First-principles data

We ran DFT (r2SCAN) on NdMg2P2 in P-3m1 and found that its ΔEf is -1.12 eV/atom.

We ran DFT (r2SCAN) on GaTiO3F in P4_2/m and found that its ΔEf is -2.87 eV/atom.

When Pd2AlO6 in Cmmm is calculated with DFT (r2SCAN), the ΔEf is -1.11 eV/atom.

We ran r²SCAN+U+rVV10 on KCu3O4 in Cmmm and found that its ΔEf is -0.88 eV/atom.

When NiIr11PtCdSn12Bi2 in R3m is calculated with DFT (r2SCAN), the ΔEf is -0.23 eV/atom.

When Tb2MgNi9Zn3B3 in R-3m is calculated with DFT (r2SCAN), the ΔEf is -0.48 eV/atom.

We ran DFT (r2SCAN) on Ti2V2SnC3 in P63/mmc and found that its ΔEf is -0.70 eV/atom.

When GaAl2As3 in Pbca is calculated with r²SCAN+rVV10, the ΔEf is -0.46 eV/atom.

When LiSr5GdMg5O12 in P2_1/m is calculated with HSEsol, the ΔEf is -2.81 eV/atom.

We ran DFT (LDA) on In2Ti3N4 in P-3m1 and found that its ΔEf is -1.39 eV/atom.

When Ruddlesden-Popper Ca3Ti2O7 is calculated with hybrid DFT (HSE06), the ΔEf is -3.23 eV/atom. Experimentally, Ca3Ti2O7 (Cmc21) has a formation enthalpy of -3950.5 kJ/mol (298 K).

We ran DFT (r2SCAN) on MgZr12Al3 in P-6m2 and found that its ΔEf is -0.21 eV/atom.